Simulation summary

With r²SCAN+U, we obtain for Li4Mn3Ti5O16 (space group Cm, no. 8) an E_f of -2.77 eV/atom.

Calculations on Th3P4-type Ce3S4 with r2SCAN yield an E_f of -2.40 eV/atom. In the lab, it shows a formation enthalpy of -1652.7 kJ/mol (298 K).